First-principles data

When antimony incorporated on the tin sublattice (next to 3 Ge and 1 Si) in Sn₂SiGe₃ (space group #156) (on 1 of 8 sublattice sites) is calculated with LAK (remark: doubtful: it includes the strain energy of another functional's geometry), the substitution energy E_sub is 0.56 eV. We ran DFT-PBEsol on As substituting for C in Na2PdC2 (space group P-3m1) (1 in 12) (remark: doubtful) and found that its substitution energy E_sub is 1.76 eV.